Calculated properties

* Sr2ZrNbO6 (space group Pm), fixed Sr2ZrTiO6 cell: PBEsol average DOS within approximately ±0.2 eV of the Fermi level 0.359 states/eV per atom
* LuInB2O6 (space group R-3): HSE06 calculated VBM–CBM gap 5.70 eV
* AlB2 (space group P6/mmm): LDA atomic volume 8.3 A^3/atom
* AgAuGa4 (space group P4/mmm): r²SCAN average DOS within approximately ±0.4 eV of the Fermi level 0.287 states/eV per atom
* Tl2PbGeBr6 (space group R3): BLYP conduction-band effective mass 0.45 m_0
* Nb8Ta3W (space group C2/m): r²SCAN atomic volume 17.8 A^3/atom
* Cs3SeO4F (space group P-43m): DD-RSH-CAM calculated VBM–CBM gap 9.07 eV
* Ca2PdO4 (space group Cmmm): r²SCAN (remark: without LO-TO splitting) highest phonon wavenumber at q = 0 (without LO–TO splitting) 534 cm-1
* LiAgB2Se4 (space group I-4), fixed LiAgB2S4 cell: r²SCAN calculated VBM–CBM gap 1.87 eV
* AuInS4 (space group C2/m): r²SCAN (remark: without LO-TO splitting) highest phonon wavenumber at q = 0 (without LO–TO splitting) 348 cm-1
* Au2HgGeS2Se2 (space group C2): PET-OMat-S+D3(BJ) (machine-learned potential) atomic volume 24.0 A^3/atom
* PdPtNi2Te8 (space group C2/m): rVV10 bulk modulus B0 54 GPa